Calculated properties

r²SCAN predicts that an O atom (neighbours Ga at 1.93 Å (which has 5 O), In at 2.12 Å (6 O), In at 2.27 Å (5 O), Zn at 2.31 Å (4 O); 2.5 Å from the defect) at an O vacancy with one H 2.8 Å away (charge -1; as H on metal; the missing O was bonded to 3 In; the metals nearest to the vacant site are In at 1.9 Å, In at 2.0 Å, In at 2.5 Å, In at 3.1 Å and In at 3.2 Å) in a-In–Ga–Zn–O with cation ratio In:Ga:Zn = 4:2:3 (remark: such values missed their lab check; a learned potential made the glass; metals trap two of the electrons, and in HSE06 such forms are almost never as stable as charge +1; the sign means little, as η is near 1) has a ¹⁷O quadrupolar coupling constant C_Q of -2.40 MHz and an asymmetry parameter η of the electric field gradient tensor of 0.86.
LAK on r2SCAN geometries predicts that an O atom (bonded to 3 Ga; 3.42 Å from the defect) at interstitial H (charge -1; as a hydroxyl; nearest metals Ga at 2.3 Å, Ga at 2.5 Å, Ga at 2.6 Å, Ga at 2.7 Å and Ga at 2.9 Å) in amorphous In-Ga oxide (In:Ga = 1:5) (remark: such values missed their lab check; a learned potential made the glass; metals trap two of the electrons, and in HSE06 such forms are almost never as stable as charge +1; includes a lasting rearrangement of the glass) has a ¹⁷O quadrupolar coupling constant C_Q of 5.53 MHz.